Relaxed structures from a DFT study of Pd on Zr's site in ZrO2 (P21/c)

They can include metastable forms and reference structures, such as a clean host or a free molecule. Learned potentials proposed many of the starting structures, and made any amorphous part.

A periodic cell (O96PdZr47, charge -3, net moment 1 μB), relaxed in HSE06:
144
Lattice="-4.2917 -10.4497 -5.2508 4.2917 -10.4497 5.2508 -11.1685 5.2249 5.2802" pbc="T T T"
Zr -3.382 -10.227 -3.732
O -4.975 -9.128 -2.707
O -4.517 -11.775 -2.473
O -4.509 -6.601 -2.506
O -2.626 -14.755 -1.835
O -7.791 -9.567 -1.804
O -2.615 -9.554 -1.842
O -2.687 -4.454 -1.798
Zr -6.068 -10.68 -1.514
Zr -6.059 -5.45 -1.527
Zr -3.828 -13.27 -1.106
Zr -8.973 -8.06 -1.083
Zr -3.82 -8.076 -1.094
O -2.102 -17.377 -0.778
O -7.267 -12.175 -0.778
O -2.126 -12.141 -0.784
O -12.374 -6.958 -0.789
O -7.246 -6.959 -0.796
O -2.095 -6.988 -0.798
O -5.385 -14.391 -0.129
O -0.249 -14.371 -0.132
O -10.524 -9.188 -0.103
O -5.396 -9.188 -0.099
O -0.212 -9.184 -0.121
O -10.499 -3.963 -0.108
O -5.417 -3.979 -0.104
O -0.22 -3.995 -0.121
O -0.096 -19.418 0.026
O -4.943 -11.718 0.144
O -4.92 -6.508 0.117
O -10.063 -6.498 0.15
O -3.061 -13.944 0.796
O -8.207 -8.717 0.823
O -3.069 -8.745 0.801
O -13.244 -3.576 0.8
O -8.206 -3.481 0.833
O -3.095 -3.531 0.848
Zr -1.36 -2.382 1.046
Zr -1.321 -18.065 1.106
Zr -6.517 -12.853 1.111
Zr -1.329 -12.83 1.095
Zr -11.659 -7.614 1.115
Zr -6.49 -7.62 1.107
Zr -1.332 -7.638 1.108
Zr -11.633 -2.4 1.124
Zr -6.484 -2.383 1.115
Zr -4.241 -15.441 1.532
Zr 0.918 -15.448 1.517
Zr -4.255 -10.237 1.547
Zr -9.394 -5.004 1.547
Zr -4.257 -5.019 1.534
Zr 0.915 -4.987 1.512
Zr -4.246 0.232 1.537
Zr -9.409 -10.225 1.559
Zr 1.011 -10.245 1.575
O -2.531 -16.528 1.836
O -2.552 -11.354 1.845
O -7.686 -11.337 1.847
O -7.663 -6.089 1.81
O -2.534 -6.131 1.833
O -7.685 -0.875 1.834
O -12.817 -6.127 1.879
O -2.581 -0.924 1.861
O -5.794 -14.32 2.513
O -0.67 -14.344 2.491
O -10.956 -9.074 2.53
O -5.82 -9.106 2.519
O -0.76 -9.095 2.505
O -10.947 -3.882 2.534
O -5.811 -3.883 2.516
O -0.663 -3.874 2.493
O -5.817 1.353 2.521
O -0.215 -11.809 2.745
O -5.351 -6.584 2.735
O -5.329 -17.02 2.772
O -5.364 -11.791 2.774
O -10.5 -11.709 2.798
O -10.486 -6.55 2.778
O -0.201 -6.56 2.751
O -10.501 -1.351 2.781
O -5.375 -1.344 2.767
O -8.59 -14.787 3.444
O -3.484 -14.78 3.447
O -8.638 -9.57 3.446
O -3.502 -9.577 3.443
O 1.523 -9.535 3.427
O -3.496 -4.356 3.442
O -8.644 0.907 3.428
O -8.637 -4.35 3.458
Zr -6.913 -15.9 3.738
Zr -1.75 -10.657 3.72
Zr -6.916 -5.457 3.739
Zr -1.769 -5.444 3.724
Zr -6.943 -0.211 3.739
Zr -12.077 -10.656 3.77
Zr -6.922 -10.669 3.755
Zr -12.058 -5.447 3.764
Zr -12.08 -0.235 3.758
Zr -9.882 2.455 4.141
Zr -9.815 -13.297 4.155
Zr -4.666 -13.272 4.172
Zr 0.476 -13.311 4.158
Zr -4.683 -8.057 4.168
Zr 0.465 -8.058 4.151
Zr -9.817 -8.046 4.182
Zr -4.685 -2.852 4.176
Zr -9.823 -2.836 4.19
O 2.213 -12.465 4.397
Pd 3.135 -10.588 4.415
O -8.064 -7.015 4.387
O -2.953 -6.962 4.448
O -8.098 -12.165 4.478
O -2.952 -12.17 4.469
O -8.111 -1.711 4.459
O -6.226 -9.193 5.15
O -1.101 -9.181 5.148
O -6.254 -3.958 5.125
O -5.775 -6.477 5.32
O -5.773 -11.719 5.399
O -0.628 -11.718 5.381
O -10.937 -11.647 5.402
O -10.958 -6.502 5.386
O -0.658 -6.461 5.391
O -10.94 -1.283 5.407
O -5.781 -1.267 5.401
O -10.776 3.839 5.518
O -3.905 -3.515 6.047
O -9.07 -8.747 6.072
O -3.916 -8.714 6.063
O 1.207 -8.683 6.101
O -9.059 -3.457 6.082
O -9.027 1.684 6.058
Zr -7.335 -7.573 6.399
Zr -2.205 -7.598 6.366
Zr -7.332 -2.378 6.394
Zr -5.119 -10.209 6.81
Zr -5.162 -5.028 6.838
O -8.549 -6.127 6.871
O -8.546 -11.369 7.102
O -3.334 -6.076 7.074
O -8.543 -0.883 7.124
O -6.511 -3.722 7.71
O -6.728 -9.149 7.789
O -5.999 -6.694 7.857

A periodic cell (O96PdZr47, charge +1, net moment 1 μB), relaxed in HSE06:
144
Lattice="-4.2917 -10.4497 -5.2508 4.2917 -10.4497 5.2508 -11.1685 5.2249 5.2802" pbc="T T T"
Zr -3.389 -10.29 -3.747
O -4.94 -9.112 -2.777
O -4.491 -6.559 -2.494
O -4.515 -11.79 -2.419
O -2.575 -4.214 -1.868
O -2.602 -14.786 -1.825
O -7.765 -9.552 -1.845
O -2.617 -9.561 -1.835
Zr -6.063 -10.662 -1.502
Zr -6.074 -5.474 -1.514
Zr -3.801 -13.297 -1.065
Zr -8.966 -8.065 -1.083
Zr -3.804 -8.069 -1.113
O -2.105 -17.394 -0.78
O -2.098 -12.173 -0.775
O -7.261 -12.149 -0.777
O -7.26 -6.947 -0.769
O -2.12 -6.903 -0.784
O -12.412 -6.925 -0.748
O -0.21 -19.793 -0.213
O -5.375 -14.415 -0.101
O -0.209 -14.422 -0.117
O -10.52 -9.177 -0.106
O -5.37 -9.177 -0.127
O -0.248 -9.169 -0.13
O -10.54 -3.957 -0.102
O -0.246 -3.967 -0.112
O -5.377 -3.948 -0.135
O -10.073 -6.498 0.144
O -4.932 -6.48 0.14
O -4.933 -11.722 0.166
O -3.016 -3.461 0.705
O -3.04 -13.971 0.813
O -8.186 -8.754 0.8
O -3.048 -8.725 0.792
O -13.385 -3.522 0.816
O -8.196 -3.513 0.804
Zr -1.351 -18.082 1.104
Zr -6.491 -12.841 1.123
Zr -1.342 -12.837 1.101
Zr -11.631 -7.629 1.127
Zr -6.485 -7.609 1.123
Zr -1.353 -7.594 1.101
Zr -11.664 -2.389 1.124
Zr -6.502 -2.379 1.119
Zr -1.255 -2.405 1.187
Zr -4.25 -15.459 1.549
Zr 0.908 -15.454 1.52
Zr -9.387 -10.236 1.543
Zr -4.245 -10.223 1.536
Zr 0.846 -10.196 1.489
Zr -9.399 -5.005 1.545
Zr -4.223 -4.969 1.517
Zr 0.926 -5.012 1.529
Zr -4.239 0.218 1.529
O -2.527 -11.339 1.841
O -2.534 -6.097 1.838
O -2.511 -0.9 1.789
O -2.54 -16.601 1.853
O -7.693 -11.366 1.869
O -12.817 -6.135 1.878
O -7.691 -6.132 1.862
O -7.694 -0.897 1.853
O -5.811 -14.333 2.521
O -0.662 -14.337 2.515
O -10.953 -9.13 2.529
O -5.805 -9.103 2.518
O -0.651 -9.098 2.506
O -10.965 -3.88 2.525
O -5.798 -3.873 2.5
O -0.632 -3.878 2.531
O -5.809 1.343 2.515
O -0.202 -11.793 2.747
O -5.37 -17.015 2.767
O -10.514 -11.843 2.759
O -5.357 -11.791 2.781
O -10.496 -6.578 2.778
O -5.351 -6.552 2.775
O -0.219 -6.558 2.762
O -10.53 -1.327 2.777
O -5.358 -1.333 2.751
O -8.635 -14.754 3.398
O -3.48 -14.784 3.43
O -8.622 -9.549 3.435
O -3.472 -9.541 3.423
O 1.649 -9.518 3.381
O -8.625 -4.314 3.423
O -3.452 -4.282 3.386
O -8.629 0.915 3.433
Zr -1.777 -10.664 3.736
Zr -12.081 -5.451 3.744
Zr -6.926 -5.443 3.744
Zr -1.777 -5.443 3.743
Zr -6.93 -0.199 3.738
Zr -6.925 -15.899 3.752
Zr -12.062 -10.69 3.752
Zr -6.926 -10.686 3.757
Zr -12.075 -0.211 3.761
Zr 0.394 -13.308 4.126
Zr -9.842 -13.325 4.189
Zr -4.679 -13.286 4.171
Zr -9.818 -8.065 4.172
Zr -4.677 -8.058 4.163
Zr 0.466 -8.028 4.178
Zr -9.841 -2.833 4.16
Zr -4.677 -2.822 4.157
Zr -9.847 2.427 4.226
O 2.312 -11.916 4.392
O -8.137 -12.166 4.501
O -2.959 -12.162 4.474
O -8.122 -6.92 4.511
O -2.974 -6.922 4.478
O -8.138 -1.699 4.478
O -1.095 -9.183 5.139
O -6.233 -3.957 5.14
O -6.248 -9.176 5.157
O -10.948 -11.757 5.405
O -5.798 -11.722 5.406
O -0.609 -11.726 5.364
O -10.939 -6.488 5.406
O -5.784 -6.511 5.426
O -0.634 -6.505 5.391
O -10.944 -1.272 5.406
O -5.797 -1.265 5.38
O -10.806 3.749 5.621
O -3.906 -8.742 6.046
O 1.235 -8.733 6.039
O -9.073 -3.529 6.035
O -3.904 -3.525 6.036
O -9.052 -8.731 6.061
O -9.013 1.65 6.057
Zr -7.38 -2.373 6.333
Zr -7.336 -7.642 6.377
Zr -2.204 -7.626 6.37
Zr -5.104 -10.218 6.81
Zr -5.089 -5.013 6.787
O -8.566 -11.34 7.127
O -8.559 -6.107 7.116
O -3.417 -6.144 7.114
O -8.562 -0.925 7.127
O -6.656 -9.067 7.791
O -6.771 -3.911 7.755
O -6.268 -6.477 8.108
Pd -7.833 -5.269 8.713

A periodic cell (O96PdZr47, charge +2, net moment 2 μB), relaxed in HSE06:
144
Lattice="-4.2917 -10.4497 -5.2508 4.2917 -10.4497 5.2508 -11.1685 5.2249 5.2802" pbc="T T T"
Zr -3.35 -10.183 -3.672
O -4.94 -9.085 -2.753
O -4.499 -11.804 -2.463
O -4.496 -6.541 -2.484
O -2.575 -4.201 -1.864
O -2.615 -14.791 -1.826
O -7.762 -9.561 -1.844
O -2.606 -9.526 -1.811
Zr -6.057 -10.662 -1.506
Zr -6.086 -5.468 -1.509
Zr -3.799 -13.292 -1.064
Zr -8.97 -8.068 -1.085
Zr -3.821 -8.036 -1.08
O -2.098 -17.404 -0.79
O -7.249 -12.159 -0.792
O -2.096 -12.167 -0.78
O -7.263 -6.952 -0.773
O -12.391 -6.947 -0.769
O -2.127 -6.885 -0.772
O -0.175 -19.862 -0.192
O -5.374 -14.416 -0.102
O -0.213 -14.426 -0.118
O -10.538 -9.179 -0.102
O -5.375 -9.183 -0.119
O -0.244 -9.163 -0.124
O -10.542 -3.951 -0.101
O -5.373 -3.957 -0.131
O -0.253 -3.923 -0.129
O -4.925 -11.72 0.147
O -10.074 -6.494 0.147
O -4.941 -6.49 0.15
O -3.031 -3.466 0.729
O -3.041 -13.965 0.811
O -8.2 -8.752 0.797
O -3.052 -8.713 0.805
O -13.382 -3.473 0.836
O -8.195 -3.515 0.8
Zr -1.371 -18.06 1.114
Zr -6.489 -12.838 1.116
Zr -1.344 -12.834 1.101
Zr -11.628 -7.612 1.128
Zr -6.502 -7.618 1.128
Zr -1.35 -7.592 1.105
Zr -11.643 -2.374 1.127
Zr -6.498 -2.389 1.115
Zr -1.331 -2.46 1.211
Zr -4.259 -15.453 1.543
Zr 0.904 -15.456 1.523
Zr -9.396 -10.236 1.541
Zr -4.245 -10.223 1.536
Zr 0.854 -10.197 1.497
Zr -9.396 -4.999 1.544
Zr -4.244 -4.998 1.54
Zr 0.912 -5.014 1.533
Zr -4.245 0.219 1.525
O -2.543 -16.592 1.849
O -2.52 -11.332 1.838
O -2.538 -6.101 1.848
O -7.68 -0.904 1.847
O -2.509 -0.908 1.775
O -7.694 -11.36 1.856
O -12.835 -6.114 1.878
O -7.694 -6.132 1.867
O -5.814 -14.333 2.519
O -0.667 -14.331 2.518
O -10.968 -9.122 2.524
O -5.809 -9.103 2.518
O -0.642 -9.098 2.512
O -10.966 -3.876 2.526
O -5.804 -3.879 2.508
O -0.656 -3.891 2.531
O -5.806 1.337 2.518
O -0.193 -11.795 2.75
O -5.344 -1.342 2.747
O -5.368 -17.017 2.764
O -10.52 -11.844 2.759
O -5.357 -11.791 2.767
O -10.51 -6.573 2.774
O -5.354 -6.551 2.783
O -0.214 -6.558 2.757
O -10.524 -1.327 2.772
O -8.637 -14.756 3.411
O -3.485 -14.784 3.425
O -8.632 -9.55 3.428
O -3.478 -9.548 3.43
O 1.661 -9.533 3.393
O -8.632 -4.317 3.43
O -3.457 -4.294 3.396
O -8.615 0.882 3.435
Zr -6.919 -15.895 3.749
Zr -12.068 -10.684 3.749
Zr -6.929 -10.682 3.741
Zr -1.779 -10.664 3.736
Zr -6.9 -0.223 3.738
Zr -1.78 -5.454 3.752
Zr -12.066 -5.447 3.758
Zr -6.932 -5.443 3.754
Zr -12.08 -0.204 3.757
Zr 0.38 -13.308 4.12
Zr -9.833 -13.314 4.189
Zr -4.678 -13.285 4.164
Zr -9.824 -8.068 4.171
Zr -4.679 -8.061 4.166
Zr 0.469 -8.035 4.176
Zr -9.838 -2.829 4.161
Zr -4.673 -2.83 4.16
Zr -9.785 2.365 4.151
O 2.379 -11.933 4.432
O -8.133 -12.164 4.495
O -2.952 -12.17 4.468
O -8.127 -6.926 4.512
O -2.975 -6.931 4.485
O -8.127 -1.708 4.472
O -6.249 -9.181 5.147
O -1.093 -9.186 5.143
O -6.235 -3.956 5.149
O -10.954 -11.767 5.41
O -5.789 -11.721 5.394
O -0.603 -11.732 5.363
O -10.937 -6.485 5.406
O -5.792 -6.512 5.44
O -0.632 -6.509 5.388
O -10.947 -1.252 5.401
O -5.791 -1.269 5.377
O -10.74 3.791 5.61
O 1.239 -8.735 6.041
O -9.076 -3.517 6.046
O -3.904 -3.523 6.042
O -9.056 -8.735 6.057
O -3.91 -8.742 6.057
O -9.092 1.742 6.072
Zr -7.381 -2.375 6.333
Zr -7.343 -7.654 6.369
Zr -2.203 -7.627 6.372
Zr -5.094 -10.24 6.785
Zr -5.084 -5.01 6.792
O -8.562 -11.328 7.13
O -8.549 -6.111 7.125
O -3.417 -6.141 7.113
O -8.554 -0.887 7.1
O -6.635 -9.084 7.77
O -6.773 -3.915 7.765
O -6.258 -6.494 8.147
Pd -7.817 -5.282 8.722

A periodic cell (O96PdZr47, charge +1, net moment 1 μB), relaxed in HSE06:
144
Lattice="-4.2917 -10.4497 -5.2508 4.2917 -10.4497 5.2508 -11.1685 5.2249 5.2802" pbc="T T T"
Zr -3.358 -10.183 -3.671
O -4.944 -9.074 -2.742
O -4.498 -11.776 -2.487
O -4.494 -6.538 -2.482
O -2.591 -4.288 -1.854
O -2.62 -14.785 -1.833
O -7.767 -9.539 -1.825
O -2.606 -9.527 -1.811
Zr -6.069 -10.666 -1.5
Zr -6.053 -5.426 -1.504
Zr -3.812 -13.284 -1.096
Zr -8.962 -8.052 -1.082
Zr -3.822 -8.037 -1.079
O -2.099 -17.409 -0.793
O -7.265 -12.154 -0.764
O -2.099 -12.168 -0.792
O -12.383 -6.959 -0.78
O -7.256 -6.923 -0.77
O -2.115 -6.912 -0.779
O -0.19 -19.872 -0.167
O -5.378 -14.405 -0.115
O -0.214 -14.432 -0.127
O -10.529 -9.179 -0.105
O -5.378 -9.173 -0.111
O -0.243 -9.175 -0.124
O -10.538 -3.953 -0.107
O -0.212 -3.965 -0.142
O -5.334 -3.928 -0.135
O -4.928 -11.717 0.139
O -10.074 -6.489 0.147
O -4.933 -6.479 0.149
O -3.045 -13.962 0.793
O -8.2 -8.738 0.806
O -3.055 -8.716 0.808
O -13.382 -3.477 0.833
O -8.186 -3.523 0.792
O -3.022 -3.466 0.752
Zr -1.374 -18.058 1.121
Zr -6.494 -12.839 1.117
Zr -1.345 -12.841 1.104
Zr -11.632 -7.613 1.122
Zr -6.496 -7.61 1.124
Zr -1.35 -7.594 1.104
Zr -11.645 -2.381 1.118
Zr -6.477 -2.393 1.1
Zr -1.367 -2.367 1.118
Zr 0.903 -15.464 1.526
Zr -4.25 -15.447 1.535
Zr -9.398 -10.231 1.54
Zr -4.247 -10.222 1.538
Zr 0.85 -10.203 1.506
Zr -9.394 -4.997 1.544
Zr -4.244 -4.982 1.527
Zr 0.892 -4.996 1.522
Zr -4.247 0.227 1.534
O -2.53 -16.572 1.845
O -2.525 -11.339 1.84
O -2.537 -6.095 1.836
O -7.674 -0.909 1.844
O -7.694 -11.353 1.856
O -12.829 -6.109 1.87
O -7.696 -6.132 1.873
O -2.544 -0.896 1.863
O -5.81 -14.335 2.514
O -0.636 -14.308 2.506
O -10.966 -9.121 2.521
O -5.809 -9.102 2.518
O -0.649 -9.091 2.509
O -10.964 -3.88 2.524
O -5.809 -3.881 2.508
O -0.657 -3.864 2.5
O -5.808 1.343 2.516
O -0.193 -11.773 2.747
O -5.364 -17.012 2.76
O -10.523 -11.84 2.766
O -5.36 -11.793 2.764
O -10.508 -6.576 2.776
O -5.356 -6.553 2.781
O -0.214 -6.554 2.754
O -10.512 -1.339 2.767
O -5.345 -1.344 2.756
O -8.643 -14.767 3.42
O -3.47 -14.766 3.414
O -8.635 -9.552 3.434
O 1.639 -9.564 3.416
O -3.478 -9.547 3.428
O -8.632 -4.321 3.434
O -3.466 -4.295 3.402
O -8.612 0.876 3.427
Zr -6.924 -15.9 3.745
Zr -12.077 -10.684 3.743
Zr -6.935 -10.686 3.744
Zr -1.773 -10.668 3.741
Zr -1.775 -5.437 3.734
Zr -6.901 -0.227 3.738
Zr -12.068 -5.452 3.757
Zr -6.932 -5.448 3.756
Zr -12.072 -0.219 3.754
Zr 0.531 -13.235 4.118
Zr -9.799 2.353 4.144
Zr -9.857 -13.33 4.191
Zr -4.675 -13.287 4.162
Zr -9.827 -8.068 4.175
Zr -4.676 -8.06 4.165
Zr 0.469 -8.042 4.171
Zr -9.837 -2.832 4.167
Zr -4.678 -2.834 4.169
O 2.357 -12.063 4.442
O -8.135 -12.176 4.482
O -2.963 -12.159 4.47
O -8.129 -6.929 4.517
O -2.971 -6.924 4.476
O -8.125 -1.715 4.475
O -6.246 -9.184 5.145
O -1.098 -9.173 5.138
O -6.24 -3.96 5.153
O -10.959 -11.778 5.412
O -5.79 -11.725 5.389
O -0.615 -11.71 5.371
O -10.941 -6.493 5.407
O -5.794 -6.513 5.44
O -0.629 -6.497 5.384
O -10.944 -1.274 5.403
O -5.795 -1.27 5.387
O -10.711 3.801 5.585
O -9.061 -8.734 6.068
O -3.907 -8.74 6.053
O 1.229 -8.722 6.053
O -9.079 -3.518 6.058
O -3.912 -3.524 6.055
O -9.077 1.739 6.069
Zr -7.345 -7.656 6.383
Zr -2.201 -7.618 6.365
Zr -7.385 -2.378 6.352
Zr -5.086 -10.247 6.78
Zr -5.106 -5.01 6.804
O -8.549 -11.338 7.112
O -8.564 -6.124 7.124
O -3.421 -6.138 7.111
O -8.559 -0.886 7.099
O -6.635 -9.103 7.761
O -6.776 -3.916 7.778
O -6.268 -6.518 8.134
Pd -7.852 -5.337 8.742

A periodic cell (O96PdZr47, charge +2, net moment 2 μB), relaxed in HSE06:
144
Lattice="-4.2917 -10.4497 -5.2508 4.2917 -10.4497 5.2508 -11.1685 5.2249 5.2802" pbc="T T T"
Zr -3.373 -10.289 -3.739
O -4.933 -9.112 -2.785
O -4.492 -6.559 -2.5
O -4.513 -11.796 -2.426
O -7.762 -9.557 -1.852
O -2.567 -4.212 -1.87
O -2.629 -14.79 -1.84
O -2.612 -9.567 -1.847
Zr -6.06 -10.666 -1.507
Zr -6.073 -5.47 -1.518
Zr -3.808 -13.295 -1.057
Zr -8.953 -8.067 -1.098
Zr -3.816 -8.072 -1.124
O -2.098 -17.398 -0.814
O -7.257 -12.153 -0.787
O -2.099 -12.174 -0.774
O -7.253 -6.955 -0.782
O -2.13 -6.912 -0.79
O -12.389 -6.926 -0.743
O -0.197 -19.833 -0.211
O -5.381 -14.419 -0.096
O -0.215 -14.429 -0.123
O -10.544 -9.154 -0.095
O -5.378 -9.183 -0.132
O -0.251 -9.184 -0.126
O -0.206 -3.993 -0.102
O -10.536 -3.945 -0.102
O -5.372 -3.948 -0.135
O -10.033 -6.469 0.14
O -4.93 -6.485 0.135
O -4.934 -11.727 0.164
O -3.006 -3.472 0.705
O -3.041 -13.973 0.81
O -8.201 -8.744 0.797
O -3.059 -8.741 0.779
O -13.382 -3.531 0.813
O -8.19 -3.49 0.806
Zr -1.35 -18.076 1.1
Zr -6.494 -12.842 1.121
Zr -1.345 -12.838 1.103
Zr -11.507 -7.552 1.138
Zr -6.485 -7.61 1.119
Zr -1.384 -7.626 1.095
Zr -11.664 -2.391 1.122
Zr -6.492 -2.37 1.118
Zr -1.26 -2.422 1.189
Zr -4.253 -15.461 1.547
Zr 0.907 -15.459 1.517
Zr -9.387 -10.234 1.545
Zr -4.256 -10.233 1.539
Zr 0.846 -10.201 1.494
Zr -4.226 -4.979 1.515
Zr -4.237 0.213 1.524
Zr 0.819 -5.106 1.571
Zr -9.369 -4.97 1.55
O -2.537 -16.599 1.842
O -2.53 -11.341 1.843
O -2.531 -6.105 1.842
O -2.501 -0.903 1.77
O -7.698 -11.363 1.864
O -12.801 -6.163 1.882
O -7.676 -6.117 1.855
O -7.69 -0.879 1.858
O -5.811 -14.332 2.519
O -0.657 -14.338 2.514
O -10.952 -9.095 2.527
O -5.813 -9.105 2.516
O -0.65 -9.096 2.513
O -10.96 -3.873 2.528
O -5.796 -3.871 2.498
O -0.664 -3.887 2.539
O -5.808 1.339 2.522
O -10.542 -11.832 2.748
O -0.199 -11.793 2.745
O -5.351 -1.331 2.744
O -5.372 -17.017 2.763
O -5.362 -11.791 2.78
O -10.465 -6.554 2.772
O -5.345 -6.556 2.772
O -0.217 -6.556 2.76
O -10.53 -1.321 2.784
O -3.482 -14.785 3.431
O -8.638 -14.747 3.392
O -8.632 -9.556 3.435
O -3.475 -9.539 3.424
O 1.649 -9.532 3.39
O -8.619 -4.31 3.433
O -3.464 -4.294 3.393
O -8.643 0.906 3.499
Zr -6.927 -15.884 3.739
Zr -12.072 -10.668 3.742
Zr -1.78 -10.665 3.735
Zr -6.915 -5.44 3.741
Zr -6.919 -0.2 3.741
Zr -6.932 -10.686 3.756
Zr -12.077 -5.454 3.752
Zr -1.803 -5.446 3.762
Zr -12.084 -0.218 3.762
Zr 0.397 -13.309 4.123
Zr -9.849 -13.321 4.187
Zr -4.676 -13.281 4.166
Zr -9.815 -8.065 4.178
Zr -4.683 -8.062 4.165
Zr 0.467 -8.04 4.188
Zr -9.842 -2.833 4.163
Zr -4.676 -2.818 4.152
Zr -9.851 2.456 4.158
O 2.345 -11.924 4.401
O -8.143 -12.169 4.498
O -2.957 -12.157 4.477
O -8.118 -6.924 4.5
O -2.979 -6.933 4.486
O -8.129 -1.713 4.462
O -1.097 -9.188 5.148
O -6.239 -3.941 5.143
O -6.252 -9.176 5.154
O -10.951 -11.764 5.4
O -5.8 -11.715 5.41
O -0.602 -11.729 5.361
O -10.937 -6.495 5.402
O -5.787 -6.501 5.42
O -0.636 -6.51 5.387
O -10.966 -1.305 5.412
O -5.796 -1.25 5.371
O -10.728 3.673 5.648
O 1.239 -8.731 6.034
O -3.906 -3.519 6.03
O -9.054 -8.732 6.056
O -3.921 -8.737 6.072
O -9.085 -3.502 6.054
O -9.023 1.699 6.095
Zr -7.383 -2.368 6.32
Zr -7.342 -7.639 6.36
Zr -2.208 -7.63 6.377
Zr -5.11 -10.229 6.811
Zr -5.089 -5.001 6.779
O -8.566 -11.34 7.125
O -8.556 -6.102 7.11
O -3.42 -6.137 7.112
O -8.556 -0.828 7.05
O -6.652 -9.056 7.784
O -6.777 -3.902 7.755
O -6.261 -6.468 8.103
Pd -7.829 -5.269 8.712

A periodic cell (O96PdZr47), relaxed in HSE06:
144
Lattice="-4.2917 -10.4497 -5.2508 4.2917 -10.4497 5.2508 -11.1685 5.2249 5.2802" pbc="T T T"
Zr -3.389 -10.285 -3.743
O -4.942 -9.101 -2.764
O -4.488 -6.557 -2.493
O -4.513 -11.767 -2.438
O -2.595 -4.303 -1.856
O -2.608 -14.781 -1.83
O -2.615 -9.561 -1.832
O -7.768 -9.535 -1.83
Zr -6.07 -10.666 -1.5
Zr -6.041 -5.431 -1.51
Zr -3.814 -13.287 -1.094
Zr -8.956 -8.051 -1.084
Zr -3.805 -8.069 -1.112
O -2.105 -17.4 -0.787
O -2.099 -12.175 -0.787
O -7.273 -12.148 -0.757
O -12.4 -6.938 -0.762
O -7.251 -6.921 -0.77
O -2.107 -6.929 -0.793
O -0.225 -19.796 -0.185
O -5.379 -14.405 -0.114
O -0.211 -14.426 -0.127
O -10.511 -9.177 -0.11
O -5.373 -9.17 -0.12
O -0.245 -9.177 -0.13
O -10.537 -3.958 -0.108
O -0.219 -3.986 -0.125
O -5.344 -3.922 -0.135
O -10.07 -6.493 0.143
O -4.923 -6.471 0.138
O -4.936 -11.72 0.159
O -3.007 -3.462 0.733
O -3.045 -13.965 0.798
O -8.186 -8.741 0.806
O -3.051 -8.726 0.795
O -13.383 -3.522 0.813
O -8.19 -3.519 0.796
Zr -1.351 -18.083 1.109
Zr -6.495 -12.843 1.122
Zr -1.343 -12.842 1.105
Zr -11.632 -7.629 1.121
Zr -6.48 -7.602 1.117
Zr -1.353 -7.593 1.1
Zr -11.664 -2.394 1.115
Zr -6.481 -2.386 1.102
Zr -1.288 -2.331 1.093
Zr -4.238 -15.454 1.541
Zr 0.906 -15.461 1.523
Zr -9.389 -10.232 1.541
Zr -4.247 -10.222 1.537
Zr 0.841 -10.199 1.498
Zr -9.396 -5.003 1.544
Zr -4.225 -4.955 1.504
Zr 0.909 -4.994 1.522
Zr -4.238 0.223 1.533
O -2.525 -16.58 1.847
O -2.533 -11.345 1.842
O -2.533 -6.09 1.826
O -7.687 -0.901 1.849
O -7.692 -11.358 1.866
O -12.803 -6.126 1.871
O -7.691 -6.131 1.867
O -2.534 -0.888 1.855
O -5.806 -14.335 2.516
O -0.636 -14.314 2.501
O -10.953 -9.129 2.524
O -5.807 -9.102 2.518
O -0.659 -9.089 2.502
O -10.961 -3.883 2.522
O -5.803 -3.875 2.501
O -0.637 -3.856 2.503
O -5.808 1.348 2.511
O -0.204 -11.769 2.742
O -5.365 -17.011 2.762
O -10.517 -11.839 2.764
O -5.361 -11.793 2.776
O -10.491 -6.581 2.78
O -5.353 -6.554 2.773
O -0.218 -6.554 2.758
O -10.517 -1.338 2.772
O -5.357 -1.336 2.757
O -8.642 -14.766 3.408
O -3.467 -14.768 3.421
O -8.626 -9.551 3.439
O 1.626 -9.551 3.404
O -3.474 -9.542 3.422
O -8.625 -4.318 3.428
O -3.462 -4.286 3.393
O -8.626 0.909 3.428
Zr -6.928 -15.903 3.746
Zr -12.071 -10.69 3.747
Zr -1.773 -10.668 3.739
Zr -12.079 -5.456 3.743
Zr -6.925 -5.448 3.746
Zr -1.774 -5.429 3.728
Zr -6.929 -0.203 3.737
Zr -6.932 -10.691 3.758
Zr -12.07 -0.222 3.756
Zr 0.55 -13.226 4.126
Zr -9.867 -13.341 4.191
Zr -4.676 -13.287 4.168
Zr -9.821 -8.066 4.176
Zr -4.675 -8.057 4.161
Zr 0.467 -8.034 4.172
Zr -9.838 -2.834 4.165
Zr -4.68 -2.825 4.164
Zr -9.857 2.424 4.217
O 2.299 -12.046 4.405
O -8.139 -12.178 4.487
O -2.97 -12.153 4.474
O -8.123 -6.924 4.516
O -2.97 -6.919 4.469
O -8.133 -1.705 4.479
O -1.099 -9.17 5.132
O -6.238 -3.96 5.143
O -6.246 -9.179 5.154
O -10.952 -11.764 5.405
O -5.798 -11.725 5.4
O -0.626 -11.705 5.373
O -10.942 -6.494 5.406
O -5.786 -6.512 5.425
O -0.632 -6.494 5.386
O -10.942 -1.282 5.406
O -5.8 -1.266 5.389
O -10.763 3.765 5.607
O -3.904 -8.739 6.043
O 1.225 -8.718 6.05
O -9.077 -3.525 6.047
O -3.912 -3.525 6.048
O -9.057 -8.73 6.072
O -9.004 1.651 6.055
Zr -7.338 -7.645 6.39
Zr -2.201 -7.618 6.363
Zr -7.382 -2.377 6.351
Zr -5.096 -10.225 6.806
Zr -5.11 -5.013 6.799
O -8.553 -11.347 7.109
O -8.575 -6.117 7.112
O -3.42 -6.14 7.111
O -8.565 -0.92 7.125
O -6.656 -9.086 7.782
O -6.774 -3.913 7.766
O -6.277 -6.502 8.094
Pd -7.87 -5.327 8.731
